DFT results

formula  space group  theory  average volume per atom [Å³ per atom]
LaBiSc2O6  I-42m  SevenNet-l3i5 (machine-learned potential)  13.4